First-principles data

| Compound | Space group | System | Functional | Remark | Result | measured |
|---|---|---|---|---|---|---|
| InSb | - | (010) film, about 9 Å thick, with P for the outermost Sb | LDA | - | mean NN distance 2.825 Å; thickness between the outermost atoms 5.359 Å; minimum distance d_min from a substitution site to any atom in the rest of the slab 2.721 Å | - |
| Cu2InGaSe4 | I-4, no. 82 | Pb on the Cu site (site 1 of 2), site fraction 1/8 | PBE+rVV10L | doubtful: it includes the strain energy of another functional's geometry | energy of substitution 1.3 eV | - |
| YNb6Sn6 | P6/mmm, no. 191 | - | PBEsol | - | average DOS within approximately ±0.4 eV of the Fermi level 0.437 states/eV per atom | - |
| Zr2CN | P4/mmm, no. 123 | Cl on the C site, site fraction 1/8 | r²SCAN | - | lattice parameter a 3.316 Å; length of lattice vector c 4.688 Å; average distance from the dopant site to its 6 nearest neighbors 2.542 Å; relative change in mean atomic volume 2.665 % | - |
| MgZnO2 | P3m1 | (11-20) surface, 4.9 Å film | PBE | - | valence band maximum below the vacuum level 5.7 eV | - |
| CrVO4 (110) surface | I41md, no. 109 | 9.1 Å thick film | SevenNet-0 (machine-learned potential) | - | γ_surf 0.6 J m-2 | - |
| 2H-Si | - | - | HSE06@PBE | - | computed Eg^dir 1.681 eV | Si (diamond, Fd-3m): smallest direct gap 3.45 eV (single crystal, onset of direct transitions) |
| wurtzite GaN | P63mc, no. 186 | Fe on the Ga site, site fraction 1/24 | r²SCAN | - | lattice parameter a 3.185 Å; length of lattice vector c 5.185 Å; average distance from the dopant site to its 4 nearest neighbors 1.967 Å; relative change in mean atomic volume 0.166 % | - |